compound	symmetry	system	functional	remark	result
hexagonal TiNiP	P63/mmc	-	DFT (PBEsol)	-	elastic constant C33 200.8 GPa; elastic constant C44 88.08 GPa; Drude plasma energy (mean over directions) 3.777 eV; Drude plasma energy (in the basal plane) 3.351 eV; Drude plasma energy (along c) 4.509 eV; resistivity times mean free path, ρλ (mean over directions) 10.10 10⁻¹⁶ Ω m²
Mg3Ir2PdIn3	P-62m	-	SevenNet-l3i5 (machine-learned potential)	-	volume 17.9 Å³ per atom
hexagonal Mo3N	P6322	keeping the Ti3N lattice	DFT (PBEsol)	without LO-TO splitting	highest zone-center phonon 575 cm⁻¹
trigonal Ga3AsN2	P3m1	-	optPBE-vdW	-	density of states within about 0.2 eV of the Fermi level 0.131 states/eV per atom